First-principles data

a 2-atom Zn cluster on W(110), with half a layer of O in threefold hollows (2×1), lowest form found, unreacted with the surface; r2SCAN+rVV10 (remark: this method missed its lab check); average adatom–adatom binding energy per atom of the cluster, isolated-adatom reference (positive = attractive) 0.19 eV; ΔE for detaching one adatom to infinite separation on the surface 0.38 eV; energy per atom relative to the bulk metal 0.37 eV; mean adsorption energy per atom relative to free atoms (positive = exothermic) 1.32 eV
3-atom Sb cluster on the bare, p(2×2)-reconstructed Ge(100) surface with buckled dimers, lowest form found, unreacted with the surface; rev-vdW-DF2 (remark: the same calculation in r2SCAN+rVV10 missed its lab check; may include a change of the surface itself; the intact adatom is only metastable); average adatom–adatom binding energy per atom of the cluster, isolated-adatom reference (positive = attractive) 0.23 eV; ΔE for detaching one adatom to infinite separation on the surface -0.05 eV